First-principles data

Compound	Symmetry	Case	expt.	Method	Remark	Result
C12H4N2Se2	P-1	in the C12H4N2S2 lattice	-	HISS	-	theoretical smallest direct gap 1.042 eV
cesium potassium silver antimonide Cs3KAg2Sb2	Pm	-	-	DD-r²SCANH	-	theoretical smallest direct gap 2.096 eV
C5H4N2O3S2	P-1	P = 4 GPa	-	HISS	-	theoretical smallest direct gap 3.468 eV; directionally averaged hole effective mass (harmonic mean) 1.399 mₑ
NiGeO2	P1	P = 6 GPa	-	LDA	doubtful: the gap is so narrow that the bands may be crossed or inverted	theoretical smallest direct gap 0.017 eV
C6H16ClIN2Zn	C2/c	P = 2 GPa	-	rVV10	-	theoretical smallest direct gap 4.313 eV
CsBrF2	R-3m	-	-	DD-r²SCANH	-	theoretical smallest direct gap 7.881 eV
lead tin magnesium selenide Pb2SnMg2Se5	I4mm	-	-	HSE12s	-	theoretical smallest direct gap 0.939 eV
C4HN5	P2_1/c	+1.5% uniaxial deformation along [100], cell otherwise fixed	-	DD-RSH-CAM	-	theoretical smallest direct gap 7.139 eV
HfZr7N8O4	Imm2	-	-	DD-PBE0	-	theoretical smallest direct gap 2.998 eV
C26H26S2	P-1	P = 2 GPa	-	r²SCAN+D3(BJ)	-	theoretical smallest direct gap 2.398 eV
N-Nb2O5	-	(100) plane strained biaxially by +3%	unstrained Nb2O5 (orthorhombic, Pbam): band gap 3.5 eV	HISS	-	theoretical smallest direct gap 4.091 eV; directionally averaged hole effective mass (harmonic mean) 7.916 mₑ
sodium silver aluminum fluoride NaAg2AlF6	Fm-3m	P = 1.5 GPa	-	HSE	-	theoretical smallest direct gap 4.791 eV; directionally averaged hole effective mass (harmonic mean) 3.432 mₑ
CaSnSb2O8	C2/m	-	-	SCAN	-	theoretical smallest direct gap 1.308 eV
C4H4N6S2	C2/c	-	-	HSE06+D3(BJ)	-	theoretical smallest direct gap 4.810 eV
CS2	Cmce	P = 2 GPa	-	r²SCAN+rVV10	-	theoretical smallest direct gap 2.686 eV
ordered In0.5Al0.5Sb	P-4m2	P = 2 GPa	-	PBE0@PBE	-	theoretical smallest direct gap 1.982 eV